At the vdW-DF-cx level, CuAgHgSiTe4 in I-4 shows an energy of mixing from Cu2HgSiTe4 and Ag2HgSiTe4 in the I-42m structure of -0.965 meV/atom.